hybrid DFT (HSE06) run on In2AsBi (I-42d), (110) surface, 9.2 Å film finished: valence band maximum below the vacuum level = 4.8 eV
vdW-DF2 run on YSc4 (C2/m), neutral Y-on-Sc antisite, 30-atom cell, Y-rich (remark: doubtful: it includes the strain energy of another functional's geometry) finished: defect formation energy = 0.2 eV
DFT (r2SCAN) run on Al4La3Si6 (P-3m1, No. 164) finished: electronic density of states near the Fermi level (within about 0.4 eV) = 0.330 states/eV per atom
DFT (r2SCAN) run on Nb2TiCN2 (I4/mmm, No. 139), (110) slab, 8.7-Å-thick slab finished: electronic density of states near the Fermi level (within about 0.2 eV) = 0.388 states/eV per atom
hybrid DFT (HSE06) run on NiMo3 (Pm-3n, No. 223), neutral point defect Va_Ni, 32-atom supercell, Mo-rich conditions (remark: doubtful: it includes the strain energy of another functional's geometry) finished: defect formation energy = 3.5 eV
DFT (r2SCAN) run on Ni6PdFe (P-6m2, No. 187), neutral point defect Fe_Ni (site 1 of 2), 24-atom supercell, elemental reference states (remark: doubtful: it includes the strain energy of another functional's geometry) finished: defect formation energy = -0.2 eV
HSE12 run on ZnAg (Fd-3m) finished: electronic density of states near the Fermi level (within about 0.4 eV) = 0.218 states/eV per atom
DFT (LDA) run on ordered Sn0.8Ge0.2Se (I4, No. 79), (100) slab, 13.9-Å-thick slab finished: calculated band-gap energy = 0.4 eV
hybrid DFT (HSE06) run on Pt2Cu (Pnma) finished: electronic density of states near the Fermi level (within about 0.4 eV) = 0.563 states/eV per atom
HISS run on Ga3In4Sr (P4/mmm, No. 123) finished: electronic density of states near the Fermi level (within about 0.4 eV) = 0.274 states/eV per atom
DFT-PBEsol run on Rb2TeN2 (C2/c), C substituting for N, 1 in 12 finished: lattice parameter along the a axis = 10.42 Å, cell length b = 6.018 Å, unit cell dimension c = 10.42 Å, mean shortest interatomic distance from the doping site = 1.178 Å, change in cell volume per atom = 0.372 %
PET-OMat-S (machine-learned potential) run on Ba2SrIn (I-4) finished: E_form = -0.2 eV/atom
r2SCAN-L run on CrV4 (R-3m, No. 166), (10-11) slab, 13.8-Å-thick slab finished: electronic density of states near the Fermi level (within about 0.2 eV) = 1.275 states/eV per atom
HSE12s run on TiGeO4 (C2/m, No. 12), (100) slab, 9.3-Å-thick slab finished: calculated band-gap energy = 4.0 eV
HSE06+D3 run on HfSnS4 (Pmc21), sheet, 2 layers finished: electron affinity (EA) = 6.0 eV
rVV10 run on MgPt2Si2 (C2/m), (100) surface, 9.9 Å film finished: work function Φ = 4.4 eV